DFT results

Within GGA-PBE, K2CuBi intermetallic (Cmcm, No. 63) is found to have a net magnetic moment μ of 0.00 μ_B/atom.

Na2MnBi2 intermetallic (Ibam, No. 72) was studied in r²SCAN, where its volume per atom equals 31.0 Å^3/atom.

Mn2GaS4 (Fd-3m) was studied in r²SCAN, where its mass density equals 3.84 g/cm³, its energy above the lowest-energy combination of other phases equals 35 meV atom⁻¹, its energy of cohesion equals 3.93 eV atom⁻¹ and its DOS(EF) equals 0.33 per eV per atom.

Within GGA-PBE, V6SiP (Pm-3, No. 200) is found to have a ΔEf of -0.56 eV atom⁻¹.